Bi2 Mg1 Zn1 Zr2 [Imma] | HSE06 | computed band gap 0.00 eV
Al3 Bi4 Ga1 [P-4m2] | sX-LDA | computed band gap 0.00 eV
O3 Sr1 Zn2 [Immm] | DD-r2SCANH | computed band gap 4.02 eV
K1 Li1 Te2 Zn1 [Cm] | HSE06 | computed band gap 1.68 eV